Calculated properties

Formula, Space group, Theory, Result
Pt2Sn2Sr, "P21/m, No. 11", r2SCAN, elastic constant (C11) 141 GPa; elastic constant (C12) 61.2 GPa; elastic constant (C13) 84.5 GPa; elastic constant (C22) 142 GPa; elastic constant (C23) 83.3 GPa; elastic constant (C33) 127 GPa
O14P4Rh2Sr, "P-1, No. 2", r2SCAN, elastic constant (C11) 150 GPa; elastic constant (C12) 65.5 GPa; elastic constant (C13) 71.7 GPa; elastic constant (C22) 186 GPa; elastic constant (C23) 68.3 GPa; elastic constant (C33) 130 GPa
AuBaCaSr2, "P4/mmm, No. 123", r2SCAN, elastic constant (C11) 37.2 GPa; elastic constant (C12) 11.9 GPa; elastic constant (C13) 11.7 GPa; elastic constant (C33) 36.4 GPa; elastic constant (C44) 10.2 GPa; elastic constant (C66) 8.7 GPa
CoGe2Zr2, "C2/m, No. 12", r2SCAN, elastic constant (C44) 93.9 GPa; elastic constant (C55) 85.8 GPa; elastic constant (C66) 97.1 GPa; elastic constant (C15) -4.0 GPa; elastic constant (C25) 7.1 GPa; elastic constant (C35) 9.9 GPa
Ca4Au5Si3, Cm, r2SCAN, elastic constant (C46) -5.3 GPa
Cs2S10Sb2Sn3, "P21/c, No. 14", r2SCAN+rVV10, elastic constant (C44) 10.0 GPa; elastic constant (C55) 12.5 GPa; elastic constant (C66) 11.7 GPa; elastic constant (C15) 4.7 GPa; elastic constant (C25) 1.5 GPa; elastic constant (C35) 1.0 GPa
Mo2NbTa, "Fm-3m, No. 225", r2SCAN, elastic constant (C11) 396 GPa; elastic constant (C12) 154 GPa; elastic constant (C44) 58.6 GPa
BKN2Na2, "I4/mmm, No. 139", r2SCAN, elastic constant (C11) 85.4 GPa; elastic constant (C12) 19.8 GPa; elastic constant (C13) 36.1 GPa; elastic constant (C33) 81.8 GPa; elastic constant (C44) 0.8 GPa; elastic constant (C66) 29.6 GPa